crystal; functional; remark; result
I2* → 2 I* on the Si-terminated (111) surface of CoSi2; optB88-vdW//rev-vdW-DF2; "the same calculation in rev-vdW-DF2 missed its lab check; the path may rise further; only an estimate, as no saddle converged"; "intrinsic activation energy of the surface step, from the adsorbed reactant 0.00 eV; energy of the activated complex relative to the reactant in the gas phase -1.12 eV"
the reaction Ir(cyclo[CCHCHCHCH])* → Ir* + cyclo[CCHCHCHCH]* on Al/Ir-terminated IrAl(110); r2SCAN+rVV10//rev-vdW-DF2; the same calculation in rev-vdW-DF2 missed its lab check; intrinsic activation energy of the surface step, from the adsorbed reactant 1.52 eV